Calculated properties

## PtIn2 (Fm-3m), (311) facet, slab thickness = 7.7 Å
HSE06 results
electronic density of states near the Fermi level (within about 0.2 eV): 0.438 states/eV per atom

## Ti5Sb (Cmmm), (010) facet, slab thickness = 13.0 Å
HSE06 results
electronic density of states near the Fermi level (within about 0.2 eV): 0.942 states/eV per atom

## TaSiC2 (Cm), (010) facet, slab thickness = 6.5 Å
r2SCAN+SOC results
remark: doubtful
electronic density of states near the Fermi level (within about 0.2 eV): 0.135 states/eV per atom

## LaIrAs2 (R-3m), (11-20) facet, slab thickness = 6.1 Å
r2SCAN+SOC results
electronic density of states near the Fermi level (within about 0.2 eV): 0.584 states/eV per atom